DFT results

hexagonal Pb3Ca5(10-11) (P63/mcm), t_film = 5.2 Å | HSE12s (remark: doubtful: it includes the strain energy of another functional's geometry) | surface energy per unit area 0.58 J m-2
antiperovskite Co3MgC (Pm-3m), Pb_{Mg}, 1 out of 8 | hybrid DFT (HSE06) (remark: doubtful) | density of states within about 0.4 eV of the Fermi energy 0.386 states/eV per atom | total spin moment per cell 35.01 Bohr magnetons
orthorhombic TaNb2VO8(010) (Imm2), t_film = 3.4 Å | hybrid DFT (HSE06) (remark: not the ground state) | electron affinity χ 4.78 eV
monoclinic YSrF5 (C2/c), Br_{F} (2-fold site), 1 out of 20 | DFT (r2SCAN) | ΔE_sub 3.98 eV
AuNi5Te8 (I-4m2) | DFT (r2SCAN) | lattice parameter along the a axis 7.678 Å | cell length c 10.86 Å
trigonal Co2RhLa6(11-20) (P-31m), t_film = 13.9 Å | hybrid DFT (HSE06) | work function 2.62 eV
hexagonal Ni6ZrSi4 (P-6m2), Ga_{Si} (6-fold site), 1 out of 12 | hybrid DFT (HSE06) | ΔE_sub 0.61 eV
trigonal NbTiZr4N6 (P3m1), C_{N} (site 2 of 6), 1 out of 24 | optPBE-vdW (remark: doubtful: it includes the strain energy of another functional's geometry) | ΔE_sub 1.51 eV
Y2TaNbSi2 (P-4m2), neutral H interstitial, 24-atom cell, from the pure elements | hybrid DFT (HSE06) (remark: doubtful: it includes the strain energy of another functional's geometry) | energy of formation -1.09 eV
orthorhombic Ag3TeSe4 (Pmn21) | DFT (PBEsol) | V/N 26.9 Å^3/atom
tetragonal SnNi2LaP(100) (P4/nmm), t_film = 6.4 Å | DFT (PBEsol) | surface energy per unit area 1.24 J m-2
triclinic Cu2CaSb2O4Se2 (P-1), P_{Se}, 1 out of 8 | HSE06+D3(BJ) | density of states within about 0.4 eV of the Fermi energy 0.247 states/eV per atom
MnIr4Ga3 (I4/mmm), Mg substituting for Mn, 1 in 4 | DFT (PBEsol) | density of states within about 0.4 eV of the Fermi energy 0.304 states/eV per atom | DOS spin polarization near EF 50.66 % | total spin moment per cell 13.11 Bohr magnetons | maximum local spin moment 3.583 Bohr magnetons
hexagonal Sc3GeN2 (P63/mmc), O_{N}, 1 out of 12 | HSE03 | density of states within about 0.4 eV of the Fermi energy 0.195 states/eV per atom
tetragonal GaCo4Mn3(100) (I4/mmm), t_film = 4.0 Å | r²SCAN+rVV10 | net magnetic moment μ 2.38 Bohr magnetons per atom
monoclinic RbCsHOCl(010) (Cm), t_film = 12.9 Å | PBEsol+D3(BJ) | IP 3.68 eV